| Formula | Space group | Functional | Result |
|---|---|---|---|
| CuSe3O9 | Cc | DFT-r2SCAN | stiffness coefficient c11 46.8 GPa; stiffness coefficient c12 2.0 GPa; stiffness coefficient c13 0.8 GPa; stiffness coefficient c22 38.1 GPa; stiffness coefficient c23 15.0 GPa; stiffness coefficient c33 23.0 GPa |
| Fe4Nd2Ba2O11 | Cmmm, no. 65 | r2SCAN+U | stiffness coefficient c44 80.5 GPa; stiffness coefficient c55 118 GPa; stiffness coefficient c66 78.5 GPa |